{"compound": "4H-SiC", "space_group": "P63mc", "system": "C on Si's site next to P on Si's site, in its lowest form at each charge", "method": "DFT (r2SCAN)", "remark": "not checked against measurements", "lowest principal value of the defect elastic dipole, q = +1, Fermi energy at the valence-band maximum (expansion positive) [eV]": -19.7, "middle principal elastic dipole moment at charge +1, Fermi level at VBM (sign convention: positive expands the crystal) [eV]": -16.6, "largest elastic dipole eigenvalue at charge +1, Fermi energy at the valence-band maximum (positive if the lattice expands) [eV]": -15.1}